| Formula | Symmetry | Case | Functional | Substitution energy E$_{sub}$ [eV] |
|---|---|---|---|---|
| Hf$_{2}$S | P6$_{3}$/mmc | P atom occupying a S lattice site (P$_\text{S}$), on 1 of 8 sublattice sites | MACE-MPA-0 (machine-learned potential) | 0.66 |